{"compound": "β-Si3N4(0001) with 6.0 OH and 6.0 NH per nm²", "system": "Hf atom (in C11H24HfN3; bonded to 3 N and 5 C, and to O of the surface) of reacted HfCp(NMe2)3 (turned into C11H24HfN3 (with H from the slab, on O)), coverage 0.67 per nm²", "method": "HSE06 ΔSCF on r2SCAN+rVV10 geometries", "remark": "its lab check passed, but had no case like this; the surface is metastable, as it has a lower form; its calibration, in a metal, may not carry over; other products may be lower; less sure for a transition metal in a compound", "binding energy Eb of the hafnium 4f7/2 level with respect to the vacuum level of the surface without adsorbates (calibrated to one measured line) [eV]": 21.09}
{"compound": "NTa2", "space_group": "P-3m1, #164", "system": "freestanding (10-10) thin film (t = 1.24 nm), [1-210] transport at 300 K, 14-atomic-layer slab with two Ta-terminated surfaces, each cleaved 0.89 Å above the underlying Ta layer", "method": "PBEsol + non-self-consistent spin-orbit coupling on rescaled r2SCAN geometries", "remark": "not checked against measurements; functionals differ widely on its moments", "conductance per unit width in the ballistic limit [G₀/nm]": 9.75, "specific ballistic conductance Gb/A [×10¹⁵ S/m²]": 0.611, "specific ballistic conductance (G/A) divided by its bulk value": 0.932, "fraction of bulk conductivity at the same constant scattering time": 0.446}
{"compound": "amorphous In-Zn oxide (In:Zn = 5:1)", "system": "O atom (bonded to 4 In; 2.97 Å from the defect) at interstitial H (charge -1; as a hydroxyl; nearest metals In at 2.6 Å, In at 2.7 Å, In at 2.7 Å, In at 3.0 Å and In at 3.1 Å)", "method": "LAK on r2SCAN geometries", "remark": "such values missed their lab check; a learned potential made the glass; it may ionize in a larger cell; metals trap two of the electrons, and in HSE06 such forms are almost never as stable as charge +1; includes a lasting rearrangement of the glass", "¹⁷O quadrupole coupling constant (C_Q) [MHz]": -1.86}
{"compound": "wurtzite ZnS alloyed with Mg at 50% of the cation sites", "system": "fully relaxed, one Zn24Mg24S48 SQS, uniform switching through the layered hexagonal (P6_3/mmc) structure", "method": "LDA", "remark": "not checked against measurements", "polarization switching barrier [meV per formula unit]": 188.7, "ΔE(reversed − initial), same dopant site occupancy [meV per formula unit]": 0.1}
{"compound": "a-In-La-O with an In:La atomic ratio of 5:1", "method": "r2SCAN", "remark": "a learned potential made the glass; not checked against measurements", "percentage of 3-coordinated O [%]": 15, "percentage of 4-coordinated O [%]": 79, "percentage of 5-coordinated O [%]": 6}
{"compound": "gaseous PCl2", "system": "name: phosphorus dichloride", "method": "G0W0@ωB97X-D3(BJ)//ωB97X-D3(BJ)", "remark": "not checked against measurements", "vertical ionization energy from occupied level 1 (counted from the HOMO, degenerate levels as one) [eV]": 9.0, "vertical ionization energy from occupied level 2 (counted from the HOMO, degenerate levels as one) [eV]": 11.3, "vertical ionization energy from occupied level 3 (counted from the HOMO, degenerate levels as one) [eV]": 11.7, "vertical ionization energy from occupied level 4 (counted from the HOMO, degenerate levels as one) [eV]": 12.1, "vertical ionization energy from occupied level 5 (counted from the HOMO, degenerate levels as one) [eV]": 12.7, "vertical ionization energy from occupied level 6 (counted from the HOMO, degenerate levels as one) [eV]": 13.3}
{"compound": "(10-10) surface of AlN with one NH2 group on each outermost aluminum atom and one hydrogen atom on each outermost nitrogen atom", "system": "reaction N-H* + Si2Cl6 → N-Si(SiCl3)Cl2* + HCl (first ligand exchange; SiCl3 = trichlorosilyl), 0.93 nm² supercell", "method": "transition-state theory on rev-vdW-DF2//r2SCAN+rVV10", "remark": "r2SCAN+rVV10 missed its lab check on barriers; the products lie above the transition state; the saddle may be that of another motion", "log10 of the rate constant (s⁻¹) for reaction from the adsorbed state at 100 °C": 8.0, "log10 of the rate constant (s⁻¹) for reaction from the adsorbed state at 200 °C": 9.0, "log10 of the rate constant (s⁻¹) for reaction from the adsorbed state at 300 °C": 9.7, "log10 of the rate constant (s⁻¹) for reaction from the adsorbed state at 400 °C": 10.2}
{"compound": "Al3Nb", "space_group": "I4/mmm, #139", "system": "vacancy-mediated rhenium diffusion, from substitutional Re on the Al sublattice plus an Al vacancy, the most stable pair having Re on an Nb site", "method": "r2SCAN", "QTAIM (Bader) net atomic charge of Re at the saddle point [e]": -2.52, "μ(Re) at the transition state [Bohr magnetons]": 0, "saddle-point relaxation volume [Å^3]": -1.5, "minimum Re-Al distance at the transition state [angstrom]": 2.68, "minimum Re-Nb distance at the transition state [angstrom]": 2.70}
{"compound": "amorphous oxide with a metal composition of In:Ga:Zn = 2:3:1", "system": "In atom (bonded to 6 O; 2.77 Å from the defect) at interstitial H (charge +1; as a hydroxyl; nearest metals Zn at 2.5 Å, In at 2.7 Å, Zn at 2.7 Å, In at 2.8 Å and Ga at 3.1 Å)", "method": "LAK on r2SCAN geometries", "remark": "such values missed their lab check, which had only other elements; a learned potential made the glass; includes a lasting rearrangement of the glass", "¹¹⁵In quadrupolar coupling constant C_Q [MHz]": 186}
{"compound": "Mn at the Σ9 symmetric tilt GB in bcc Mo with boundary plane (221) and tilt axis [1-10]", "system": "substitutional solute on the Mo site, 1.12 atoms nm⁻²", "method": "PBEsol", "remark": "the functionals differ on the solute's moment", "Mn solute magnetic moment [Bohr magnetons]": 0.00}
{"compound": "O_i near the interfaces of the ZrO2/SiO2/Si(001) stack", "system": "0.2 Å into the amorphous SiO2 from interface 3, the second interface of SiO2 with ZrO2, bonded to 1 O + 2 Zr at charge 0, bonded to 2 Zr at charge -2", "method": "HSE06", "remark": "one site in one model", "net magnetic moment (spin only) in charge state 0 [Bohr magnetons]": 0.00, "O–O bond length, the shortest bond of the O atom, in charge state 0 [angstrom]": 1.446, "IAO charge of the O atom, charge state 0 [e]": -0.41}
{"compound": "perovskite BaTiO3 with 2 Sr for Ba and 2 Hf for Ti in 8 formula units", "system": "one quasi-random cell, stress-free, space group Cm, pseudocubic axes a ≤ b ≤ c", "method": "PBEsol", "remark": "not checked against measurements; the cell is polar, so this may be a frozen ferroelectric's response; includes local shifts around the defects", "ionic polarization calculated from formal charges [μC cm⁻²]": 21.7}
{"compound": "third intermediate in the aqueous cleavage of the Si-N bond of Si(NH2)F2-NHSiH3 (a cluster model of silicon nitride) by F⁻ with NH4⁺", "system": "3 further explicit waters, etchant at 1 mol/L, its parts already together, associative path; at this point: adduct", "method": "B3LYP-D4/C-PCM", "Si–N(leaving group) distance [angstrom]": 1.822, "new-bond length d(Si–O) [angstrom]": 1.753, "angle subtended at the central atom by the added group and the leaving group [deg]": 95}
{"compound": "adsorbed RhCl(PF3)2 on Rh(211) with preadsorbed Cl at 5.6 atoms/nm²", "system": "surface cell area 1.78 nm²", "method": "rev-vdW-DF2", "remark": "a bond is so stretched that an adsorbate may be little more than its pieces; an adsorbed state may be short-lived; it may split as it lands", "d_min(Rh_ads-Rh_surf) [angstrom]": 2.57, "nearest surface Rh distance from adsorbate Cl [angstrom]": 2.41, "nearest surface Rh distance from adsorbate P [angstrom]": 2.18, "rhodium–chlorine bond length in the adsorbate [angstrom]": 2.35, "rhodium–phosphorus bond length in the adsorbate [angstrom]": 2.18, "maximum F-P bond length within the adsorbate [angstrom]": 1.58}
{"compound": "MoSi2", "space_group": "I4/mmm, #139", "system": "Pd_i diffusion", "method": "r2SCAN", "remark": "not checked against measurements", "migration energy in the (001) plane [eV]": 3.01, "upper limit on the migration energy for diffusion in all three dimensions [eV]": 3.70}
{"compound": "InP", "space_group": "P63mc", "system": "wurtzite structure, in shear on (0001) along [2-1-10], other stresses relaxed", "method": "r2SCAN", "remark": "on a k-mesh that may miss the band edges", "calculated band-gap energy under 17.5% shear deformation [eV]": 0.61, "calculated band-gap energy under 21% shear deformation [eV]": 0.54, "calculated band-gap energy under 24.5% shear deformation [eV]": 0.49, "calculated band-gap energy under 28% shear deformation [eV]": 0.45, "calculated band-gap energy under 31.5% shear deformation [eV]": 0.22, "calculated band-gap energy under 33.2% shear deformation [eV]": 0.10}
{"compound": "fluorinated monoclinic HfO2(-111), with 18.3 F per nm²", "system": "surface F atom (bonded to Hf, and to Al of the adsorbate; 0.4 Å below the adsorbate-free surface's top heavy atom) beside reacted AlHMe2 (split into CH3Al (on F) and CH4 (with no bond to the surface)), coverage 0.76 per nm²", "method": "HSE06 ΔSCF on r2SCAN+rVV10 geometries", "remark": "its lab check passed, but had no case like this; the surface is metastable, as it has a lower form; other products may be lower; less sure, as electrons probably drifted into a level that the hole pulls down", "binding energy Eb of the fluorine 1s level with respect to the vacuum level of the surface without adsorbates (calibrated to one measured line) [eV]": 693.27}
{"compound": "amidine formation on Co(0001) via Me-amd(ad) + CH3CH2OH(ad) → HMe-amd(ad) + CH3CH2O(ad)", "system": "HMe-amd: N,N'-dimethylacetamidine, Me-amd: N,N'-dimethylacetamidinate", "method": "harmonic transition-state theory on optB88-vdW//rev-vdW-DF2", "remark": "the same calculation in rev-vdW-DF2 missed its lab check on barriers", "log10 k_fwd (s⁻¹ per site, unit coverages) at 200 °C": 11.9, "log10 k_fwd (s⁻¹ per site, unit coverages) at 300 °C": 11.8, "log10 k_fwd (s⁻¹ per site, unit coverages) at 400 °C": 11.7, "log₁₀(k_−1/s⁻¹), reverse step, per site with θ = 1 for each reacting adsorbate, T = 300 °C": 10.4}
{"compound": "aqueous ligand substitution ([Zn(C2H3O2)2(H2O)4] + C2H3O2⁻ = [Zn(C2H3O2)3(H2O)3]⁻ + H2O)", "system": "ligand, in any protonation state: acetate", "method": "ωB97M-V/SMD//B3LYP-D4 with 12 explicit outer waters", "remark": "this method missed its lab check; the method's mean absolute error on like measurements is 2.5 log units", "base-10 logarithm of the binding constant K at 25 °C": 0.2, "ΔrG° at 25 °C [kJ/mol]": -1.2}
{"compound": "adsorbate-free Al(111) surface", "system": "ordered monolayer of the amine C10H6F17N (R-NH2 → RNH2*, R = 1H,1H,2H,2H-perfluorodecyl), coverage 3.63 molecules nm⁻², 1 per surface cell", "method": "optB88-vdW on rev-vdW-DF2 geometries", "remark": "this kind of calculation missed its lab check; such changes were mostly too negative; noisy by about 0.05 eV; a thicker slab binds a little more weakly", "work function shift ΔΦ on coating [eV]": -1.23}
{"compound": "Cl at the Σ3 (111)[1-10] symmetric tilt grain boundary in bcc W", "system": "substituting on the most compressed W site, one solute atom per 0.70 nm²", "method": "r2SCAN", "remark": "this method missed its lab check", "segregation energy from substitutional solution in bulk tungsten (negative when the solute is bound) [eV]": -2.07}
{"compound": "Ge-Ge bond oxidation by ClO⁻ in water (Ge cluster model GeH(GeH3)2-GeH3)", "system": "3 additional explicit water molecules, 1 M etchant, single-step oxidation", "method": "ωB97M-V/SMD//B3LYP-D4", "remark": "this method missed its lab check", "Gibbs free energy of association of the separated reactants into the reactant complex at 25 °C [kJ/mol]": 25.3, "Gibbs energy of the transition state relative to the separated reactants (2 Ge-O bonds form, Ge-Ge breaks and O-Cl breaks, 25 °C) [kJ/mol]": 123.2, "ΔGPC relative to isolated reactants (T = 25 °C) [kJ/mol]": -293.2}
{"compound": "interstitial oxygen in amorphous indium gallium zinc oxide (In:Ga:Zn = 3:1:1)", "system": "site-averaged value", "method": "r2SCAN", "remark": "a learned potential made the glass; not checked against measurements; it may sooner change its charge at most sites; a lower hop is often missed", "lowest single-hop barrier (charge -2, the spare oxide ion moves on) [eV]": 0.88, "lowest single-hop barrier (charge 0, the O-O bond passes to another pair of O) [eV]": 1.03}
{"compound": "amorphous In-Ga-Zn oxide (In:Ga:Zn = 10:1:1)", "system": "O atom (bonded to 3 In; 3.13 Å from the defect) at interstitial H (charge -1; as a hydroxyl; nearest metals Ga at 2.5 Å, In at 2.7 Å, In at 2.9 Å, In at 2.9 Å and In at 2.9 Å)", "method": "r2SCAN", "remark": "not checked against measurements; a learned potential made the glass; metals trap two of the electrons, and in HSE06 such forms are almost never as stable as charge +1; without the cell's charged background, about 0.2 eV higher per unit of positive charge; with the core hole its sign may differ", "O 1s BE shift (initial state only) vs. mean O BE of the defect-free film [eV]": -1.02, "initial-state oxygen 1s core-electron binding energy minus that of the same atom without the defect [eV]": -0.10}
{"compound": "hexagonal GaN", "system": "(Li_Ga–P_N) defect complex, charge -2, C3v symmetry, local vibrational mode: the 3rd highest of 7, mostly of atoms other than the defect's Li, 2-fold degenerate", "method": "r2SCAN", "remark": "may lie within the host's longitudinal optical band", "proportion of the vibrational mode's kinetic energy carried by an N neighbour 1.99 Å away from the Li of the defect (greatest share of 3 such neighbours)": 0.28, "fraction of the mode's kinetic energy on an N atom 1.99 Å from the defect's Li (2nd largest fraction among 3 such atoms)": 0.24, "fraction of the mode's kinetic energy on an N atom 1.99 Å from the defect's Li (3rd largest fraction among 3 such atoms)": 0.23}
{"compound": "the gas-phase ligand exchange BBr(CH3)2 + Al(CH3)3 → B(CH3)3 + Al(CH3)2Br", "method": "transition-state theory with Eckart tunneling on CCSD(T)//ωB97X-D3(BJ)", "remark": "not checked against measurements; overstated, as the saddle lies below the reactants; its basis overbinds saddles with such heavy atoms, so the barrier is probably too low", "base-10 logarithm of the limiting high-pressure rate constant k∞ in cm³ molecule⁻¹ s⁻¹ at 100 °C": -13.4, "base-10 logarithm of the limiting high-pressure rate constant k∞ in cm³ molecule⁻¹ s⁻¹ at 200 °C": -13.7, "base-10 logarithm of the limiting high-pressure rate constant k∞ in cm³ molecule⁻¹ s⁻¹ at 300 °C": -13.9, "base-10 logarithm of the limiting high-pressure rate constant k∞ in cm³ molecule⁻¹ s⁻¹ at 400 °C": -14.0}
{"compound": "near-interface V_N in a pseudomorphic Al0.5Ga0.5N/GaN(0001) heterostructure", "system": "6.1 Å inside Al0.5Ga0.5N, measured from interface 1 with the Ga-polar (0001) face of GaN, bonded to 2 Al and 2 Ga", "method": "HSE06", "remark": "one site in one model", "net magnetic moment (spin only) in charge state -1 [Bohr magnetons]": 0.00, "shortest interatomic distance across the vacant site, Al-Ga, for charge state q = -1 [angstrom]": 2.72}
{"compound": "clean NiSi(010) (Pnma setting, b the shortest axis)", "system": "surface Si atom (bonded to 4 Ni and Si, and to Hf and I of the adsorbate; 0.1 Å below the adsorbate-free surface's top heavy atom) beside intact adsorbed HfI4, coverage 0.89 × 10¹⁴ cm⁻²", "method": "r2SCAN+rVV10", "remark": "the thin slab distorts; the surface is metastable, as it has a lower form; partly dissociated, with a bond stretched by over 18%; at best metastable, as a reacted form is lower", "minimum Si–Ni bond length [angstrom]": 2.23, "longest Si–Ni bond length [angstrom]": 2.39, "Si–Si bond length [angstrom]": 2.56, "silicon–hafnium bond distance to the adsorbate [angstrom]": 2.67, "silicon–iodine bond distance to the adsorbate [angstrom]": 2.76}
{"compound": "GeS2 in the amorphous state", "system": "reaction Ge-S + NH3 → Ge-NH2 + H-S of one molecule with one Ge-S bond, one site chosen for a low-lying TS, d(Ge–S) = 2.14 Å, ∠Ge–S–Ge = 100°, 3 S on the attacked Ge, 2 Ge on the leaving S", "method": "transition-state theory on r2SCAN+rVV10", "remark": "not checked against measurements; a learned potential made the glass; may be several orders of magnitude too high; the attacked bond doesn't fully break; no tunnelling or back reaction", "log₁₀ k (k in s⁻¹, from the reactant complex, 25 °C)": -12.8, "log10 per-bond rate (s⁻¹, equilibrated with 1 bar of gas, 25 °C)": -12.8}
{"compound": "reactant adduct in the vapor-phase ligand-exchange step Al(C2H5)(CH3)Cl + Zn(C2H5)2 → Al(C2H5)2Cl + Zn(C2H5)(CH3)", "system": "in the singlet electronic state", "method": "ωB97X-D3(BJ)", "d(Zn–C) for the bond formed by the reaction [angstrom]": 4.34, "Mayer bond order of the Zn–C bond formed in the reaction": 0.00}
{"compound": "one F atom on free-standing pristine monolayer 1H-WSe2", "system": "where it lands", "method": "r2SCAN+rVV10", "remark": "within the noise", "2nd highest harmonic normal-mode frequency of the guest with all host atoms fixed [1/cm]": 88, "fixed-sheet ν̃_harm of the 3rd highest guest mode [1/cm]": 57}
{"compound": "ordered Ga0.75Al0.25P", "space_group": "P-43m, #215", "system": "Au_Ga, chemically ordered alloy, elemental reservoirs (Δμi = 0 for all species)", "method": "HSE06", "remark": "not checked against measurements", "defect formation energy E^f for a mid-gap Fermi level [eV]": 2.38, "preferred defect charge q with the electron chemical potential at mid-gap [e]": -1, "defect formation energy ΔHD,q (q = +1, EF = EV) [eV]": 2.76, "defect formation energy ΔHD,q (q = 0, EF = EV) [eV]": 2.84, "defect formation energy ΔHD,q (q = -1, EF = EV) [eV]": 3.52, "defect formation energy ΔHD,q (q = -2, EF = EV) [eV]": 4.71}